DFT results

| formula | symmetry | case | theory | quadrupole interaction constant eQV_zz/h for zirconium-91 [MHz] | integrated spin magnetization in the atom's Voronoi volume [electrons] |
|---|---|---|---|---|---|
| monoclinic zirconium dioxide | - | point defect Sn$_{Zr}$, charge +1, spin 1/2, about C1 symmetry, nucleus: Zr with 7 O at 2.05 to 2.27 Å, 2.27 Å from the atom with the most spin | PBEsol on HSE06 geometries | -31.3 | -0.010 |
| HZO (HfZrO$_4$) | Pc, no. 7 | Va$_{O}$–Al$_{Hf}$ center, polar orthorhombic phase, Hf and Zr in alternate (001) planes, charge +2, spin 1/2, on the O site with 2 Hf and 2 Zr at a mean 2.19 Å, about C1 symmetry, nucleus: Zr with 6 O at 2.01 to 2.23 Å, 3.22 Å from the atom with the most spin | r2SCAN on HSE06 geometries | -63.1 | -0.005 |